With r²SCAN, we obtain for MnP-type NiSi with Cl substituted on Ni sites at the (011) twin boundary (most energetically favourable site, 1 impurity atom per 0.66 nm²) a distance between the chlorine solute and its closest nickel neighbor of 2.17 Å, a distance between the chlorine solute and its closest silicon neighbor of 2.20 Å, a net Bader charge of the Cl solute of -0.86 e and a Voronoi cell volume of the Cl solute of 15.0 Å3.